Formula, Space group, Theory, Result
Ga2Al2N3P, Cmm2, PBEsol, S-wave velocity of the polycrystalline material 4.411 km s⁻¹; ΘD (elastic) 622.0 K
CuGeInO6Si, "R3, No. 146", HISS, alloy formation enthalpy from the R3 parent compounds CuInGe2O6 and CuInSi2O6 3.810 meV/atom